At the DFT-r2SCAN level, Ta2B on InAlAs2(001) shows an areal energy density of the interface of 1.46 J/m². At the r2SCAN+rVV10 with HSE06 band edges level, Pb(111) deposited on YTaO4(010) shows an n-type Schottky barrier of 1.03 eV. At the DFT-r2SCAN level, a crystalline Ru3Ir/a-ZrO2 stack, with 7 interfacial O atoms per nm² (remark: a learned potential made the glass; this method failed its lab check) shows a metal gate effective work function of 5.622 eV. At the r2SCAN+rVV10 level, TiN(001) deposited on WSi2(110) shows a separation work of 2.19 J/m², a work of adhesion Wad (at most 2γ_metal) of 2.19 J/m², an equilibrium contact angle of 77 ° and an interfacial distance of 1.95 Å. At the r2SCAN+rVV10 with HSE06 band edges level, P-3m1 Mg3Sb2(0001) on top of F-43m GaP(111)B shows a hole barrier from Mg3Sb2 into GaP of 0.27 eV and an electron barrier from GaP into Mg3Sb2 of -1.42 eV. At the r2SCAN+rVV10 level, R3m InSe(0001) deposited on R-3 La4Ti3O12(01-12) shows an ideal work of separation (W_sep) of 0.34 J/m², a minimum distance across the interface d_min of 3.19 Å and an interfacial dipole of 0.35 eV. At the HSE06+SOC level, InAs0.75Sb0.25/In0.4375Ga0.5625Sb on In0.5Ga0.5Sb(001) (remark: a layer has next to no gap) shows an electron barrier from InAs0.75Sb0.25 into In0.4375Ga0.5625Sb of 0.579 eV, a hole barrier from InAs0.75Sb0.25 into In0.4375Ga0.5625Sb of -0.277 eV, a calculated Eg(InAs0.75Sb0.25) of -0.112 eV and a calculated Eg(In0.4375Ga0.5625Sb) of 0.190 eV. At the DFT-r2SCAN level, the Ti2AlC/ZnO(0001) metal-semiconductor junction shows an areal energy density of the interface of -4.73 J/m².